Computed values

formula; symmetry; case; method; remark; result
monoclinic zirconium(IV) oxide; P21/c, no. 14; Zr-site Rh, charge +2, spin 3/2, about C1 symmetry, nucleus: O with 1 Rh at 1.83 Å and 2 Zr at 2.29 to 2.56 Å, 1.83 Å from the atom with the most spin; HSE06 hybrid DFT; a lower, rearranged state exists; "¹⁷O A-tensor eigenvalue of smallest magnitude 14.2 MHz; ¹⁷O principal hyperfine coupling constant (middle by magnitude) -22.1 MHz; ¹⁷O HFC principal value A_ii (greatest in magnitude) -41.0 MHz; core-polarisation term of the isotropic ¹⁷O HFCC 26.1 MHz"
borosilicate glass with an atomic ratio B:Si = 4:15 (modeled as Si30B8O72); -; reaction B-O + H2 → B-H + H-O of one molecule with one B-O bond, a single 1.38 Å bond, picked for its low product energy, between the attacked B (bound to 3 O) and the leaving O (bound to 2 B, bond angle 130°); r2SCAN on r2SCAN+rVV10 geometries; "not checked against measurements; the glass is a bond-switching model"; pre-reaction complex (PRC) formation energy from the free gas molecule and the empty glass host -0.03 eV
dissociation of adsorbed WOF4 into WOF3* and F* on Si-terminated WSi2(112) (tetragonal phase) bearing 3.2 N(CH3)2 per nm²; -; supercell area of 1.24 nm²; optB88-vdW//rev-vdW-DF2; "the same calculation in rev-vdW-DF2 missed its lab check on clean surfaces' barriers; DFT didn't follow the whole path; the clean surface's value is doubtful"; difference in gas-referenced transition-state energy between the covered and clean surfaces (covered − clean) 0.18 eV
α-cristobalite SiO2(101) surface with 4.9 single silanol groups per nm²; -; "band of the Si-O stretch of OH bonded to Si (mixed with the motion of the slab's own bonds; bend of OH bonded to Si; the higher in wavenumber of 2 such; 2 modes per cell) at the reacting site after the step O-HfBr3* + H2O → O-HfBr2(OH)* + HBr (earlier: HfBr4 binds at O-H and loses Br as HBr), 1.6 nm² surface cell"; GGA-PBEsol; the product may have lower forms; average bond length for the stretching mode 1.641 Å
oxygen vacancy with incorporated nitrogen near the interface between amorphous HfO2 and the amorphous In2O3 beneath it; -; 1.3 Å deep in a-In2O3, measured from interface 1; TASK; "one site in one model; the glass itself may hold the carrier; the passivant doesn't stay bonded at the defect; the defect moves or rebonds away from this site; includes a wider rearrangement of the stack; an unsure charge correction; the same calculation in HSE06 missed its lab check"; (+5/+4) charge transition level above the a-In2O3 VBM 0.93 eV
zirconium(IV) silicate; I41/amd, no. 141; O-site F complexed with Si-site P, charge 0, atom: P with 3 O at 1.57 to 1.59 Å and 1 Si at 2.34 Å, part of the defect; HSE06 ΔSCF on r2SCAN geometries; such values missed their lab check, which had only other elements; P 2p core-level binding energy shift relative to substitutional P on the Si site in charge state +1 -2.42 eV
In-Ga-Zn oxide (amorphous, 1:3:2 metal atomic ratio); -; "O atom (bonded to 1 In and 2 Ga; 3.26 Å from the defect) at an O vacancy holding one H (charge +1; as H on metal; the missing O was bonded to 3 Ga; nearest metals Ga at 1.8 Å, Ga at 1.8 Å, Ga at 3.3 Å, Ga at 3.4 Å and Ga at 3.4 Å)"; r2SCAN meta-GGA; "such values missed their lab check; a learned potential made the glass"; "¹⁷O C_Q 5.51 MHz; EFG asymmetry parameter η 0.68"
an O vacancy in amorphous In-Zn oxide (In:Zn = 1:2); -; 156-atom sample no. 5; HISS + transition-state theory with r2SCAN prefactors; "a learned potential made the glass; not checked against measurements; corrected for the glass's own relaxation"; "log₁₀ D_q (cm² s⁻¹), q = +2, at 100 °C -23.5; log₁₀ D_q (cm² s⁻¹), q = +2, at 200 °C -18.4; log₁₀ D_q (cm² s⁻¹), q = +2, at 300 °C -15.1; log₁₀ D_q (cm² s⁻¹), q = +2, at 400 °C -12.7"
ordered ZnSe0.25S0.75; P-43m, no. 215; Zn-site Hf, ordered alloy, under the most favorable growth conditions for the defect, Δμ_Hf = -1.48 eV and Δμ_Zn = 0 eV relative to the elemental phases; r2SCAN with HSE06 band edges; not checked against measurements; "formation energy at the VBM for charge state +2 -1.61 eV; formation energy at the VBM for charge state +1 0.43 eV; formation energy at the VBM for charge state 0 2.95 eV; formation energy at the VBM for charge state -1 6.02 eV; formation energy at the VBM for charge state -2 9.55 eV; midgap formation energy 1.43 eV"
reaction NiCp(NO)(g) + 2 SiH2I2(g) → NiSi(s) + CpH(g) + SiI4(g) + 1/2 H2(g) + 1/2 N2(g) + H2O(g); -; -; CCSD(T) with measured sublimation enthalpies and rev-vdW-DF2's formation energy of the solid; -; enthalpy change of the reaction at 298 K -3.90 eV
Rh(111) slab, initially bare, with I surface coverage of 4.0 atoms per square nanometre; -; reaction I(g) → I(surface), 0.75 nm² supercell; RPBE//r2SCAN+rVV10; "r2SCAN+rVV10 missed its lab check; r2SCAN+rVV10's magnetism here may be an artefact"; average reaction energy from zero to this coverage -2.53 eV
cubic yttrium sesquioxide; Ia-3, no. 206; Y-site Si complexed with Y-site Zr, charge +1, spin 1/2, on the Y site with 6 O at a mean 2.28 Å and the Y site with 6 O at a mean 2.28 Å, about C1 symmetry, nucleus: Y with 6 O at 2.21 to 2.66 Å, 3.98 Å from the atom with the most spin; PBEsol on HSE06 geometries; this charge is never the stable one; N↑ − N↓ in the atom's Voronoi cell 0.126 electrons
monoclinic hafnium(IV) oxide; -; Hf-site Al complexed with Hf-site La, charge -1, spin 1/2, about C1 symmetry, nucleus: Hf with 7 O at 2.02 to 2.30 Å, 3.59 Å from the atom with the most spin; PBEsol on HSE06 geometries; this charge is never the stable one; N↑ − N↓ in the atom's Voronoi cell 0.001 electrons
SiH3CH3 adsorbed on Si-terminated PtSi(011) (axes b < a < c) precovered with 3.8 CH2CHCH2 per nm²; -; supercell area of 1.58 nm²; optB88-vdW//rev-vdW-DF2; the same calculation in rev-vdW-DF2 missed its lab check on clean surfaces; "surface binding energy of the adsorbate, E_b (negative if bound) -0.49 eV; weakening of adsorption relative to the clean surface (positive if weaker) -0.11 eV"
α-gallium mononitride; -; Ga-site In complexed with Be in an interstitial position, in the q = +2 charge state; r2SCAN meta-GGA; -; "Bader charge on a single N atom at 0.3 Å from the defect centre -1.84 e; Ga Bader charge averaged over 2 atoms located 2.0 Å from the center of the defect 1.58 e; Bader charge on a single Ga atom at 2.3 Å from the defect centre 1.60 e; N Bader charge averaged over 2 atoms located 3.0 Å from the center of the defect -1.84 e; Bader charge on a single N atom at 3.2 Å from the defect centre -1.59 e; N Bader charge averaged over 3 atoms located 3.3 Å from the center of the defect -1.60 e"
freestanding (001)-oriented monoclinic Hf0.5Zr0.5O2 (P21/c) thin film with a thickness of 6 cation layers; -; 2×1 cell with Hf and Zr in alternating planes, unpassivated surfaces, 1 Sr replacing Hf and 1 O vacancy per 53-Å² cell, dopants in cation layer 2 counted from the side with the lower vacuum level before doping; PBEsol on r2SCAN+rVV10 geometries; "not checked against measurements; includes a lasting rearrangement of the host"; "solution energy E_sol referenced to NaCl-type SrO and monoclinic HfO2 0.222 eV per Sr; dopant-induced change in the vacuum energy difference across the slab (surface with higher E_vac before doping minus the opposite surface) 0.43 eV"
stepped Mo(110) surface with a single Co adatom at a close-packed step; -; -; transition-state theory on RPBE with r2SCAN+rVV10's prefactor; "the same calculation in r2SCAN+rVV10 missed its lab check on barriers; functionals disagree on its spin; the prefactor is assumed, and may be tenfold off"; "step-down rate per path via exchange with a step-edge atom at 25 °C 0.0019 s⁻¹; step-down rate per path via exchange with a step-edge atom at 100 °C 2.1 s⁻¹; step-down rate per path via exchange with a step-edge atom at 250 °C 6000 s⁻¹; step-down rate per path via exchange with a step-edge atom at 400 °C 500000 s⁻¹"
trinickel aluminide; Pm-3m, no. 221; L1₂, sheared along [11-2] on (111), normal and other shear stresses relaxed; RPBE; past the first instability in PBEsol; "true (Cauchy) shear stress when sheared by 14% 4.04 GPa; true (Cauchy) shear stress when sheared by 15.8% 3.95 GPa; true (Cauchy) shear stress when sheared by 17.5% 3.76 GPa"
amorphous In-Zn-O with In:Zn = 1:1; -; "In atom (with a share of the trapped electrons; neighbours O at 2.14, 2.18, 2.25 and 2.38 Å; nearest metal In at 3.00 Å; 1.71 Å from the defect) at an O vacancy with one H 2.2 Å away (charge -1; as H on metal; the missing O was bonded to 2 In and 1 Zn; the metals nearest to the vacant site are Zn at 1.7 Å, In at 1.7 Å, In at 1.9 Å, Zn at 3.1 Å and Zn at 3.5 Å)"; r2SCAN meta-GGA; "not checked against measurements; a learned potential made the glass; it may ionize in a larger cell; metals trap two of the electrons, and in HSE06 such forms are almost never as stable as charge +1; without the cell's charged background, about 0.2 eV higher per unit of positive charge; with the core hole its sign may differ"; "initial-state indium 1s core-electron binding energy minus its mean value in the film without defects 0.17 eV; In 1s BE shift (initial state only, same atom, defective minus pristine) 0.41 eV"
aqueous [Ce(C2O4)2(H2O)5]; -; "capped square antiprismatic, singlet, ligand bound by 4 carboxyl O; ligand, in any protonation state: oxalate"; B3LYP-D4/C-PCM with no outer waters; -; highest harmonic frequency 3832 cm⁻¹
In-Ga-Zn oxide (amorphous, 1:4:1 metal atomic ratio); -; "O atom (neighbours Ga at 1.91 Å (which has 5 O), Zn at 2.12 Å (4 O), In at 2.12 Å (5 O), In at 2.37 Å (6 O); 2.41 Å from the defect) at an O vacancy (charge +2; the missing O was bonded to 2 Ga and 1 Zn; nearest metals Ga at 1.9 Å, Zn at 2.1 Å, Ga at 2.6 Å, Ga at 3.4 Å and Ga at 3.4 Å), 1 eV line broadening, absolute energy scale set by the measured peak of ZnO"; LAK with a full core hole on r2SCAN geometries; "such values missed their lab check; a learned potential made the glass; includes a lasting rearrangement of the glass"; "X-ray absorption onset E_onset at the O K edge (0.25 Mb criterion) 531.87 eV; intensity-weighted mean energy of the O K-edge absorption (528–548 eV) 538.38 eV; position of the 1st of 3 absorption peaks at the O K edge 534.6 eV; O K-edge NEXAFS peak energy (2nd peak out of 3) 538.5 eV; energy of the 3rd of 3 peaks in the O K-edge XAS spectrum 545.6 eV"
ordered Mg0.125Zn0.875Se; F-43m, no. 216; Mg-site Sn, chemically ordered alloy; r2SCAN meta-GGA; -; "Sn–Se nearest-neighbour bond length for charge 0 2.78 Å; magnitude of the Sn displacement from its lattice site for defect charge 0 0.66 Å"
aqueous [Ce(C6H5O7)(OH)(H2O)4]⁻ ion; -; "distorted dodecahedral, doublet, ligand bound by 1 alcohol OH and 2 carboxyl O, protonated at coordinated alcohol O; ligand, in any protonation state: citrate"; B3LYP-D4/C-PCM with no outer waters; -; "d_min(Ce–O_carboxyl) 2.449 Å; Ce–O(ligand carboxyl) bond length (max.) 2.470 Å; Ce–OH_alcohol distance to the ligand 2.534 Å; bond length R(Ce–OH) 2.312 Å; d_min(Ce–OH2) 2.634 Å; longest Ce–OH2 bond length 2.843 Å"
Zn_n (n = 5) on O-precovered Ru(0001) (¼ ML O in hcp hollows, 2×2 periodicity); -; lowest-energy flat-lying configuration; r2SCAN+rVV10; the slab's magnetism may be an artefact; "minimum intra-cluster Zn-Zn bond length 2.52 Å; shortest adsorbate–Ru(surface) distance 2.50 Å; cluster net charge from Bader analysis 1.19 e; Σm_Hirshfeld over the cluster atoms (spin only) 0.0 μB; adhesion energy from a single-point free-cluster reference at the supported geometry (positive if bound) 7.86 eV"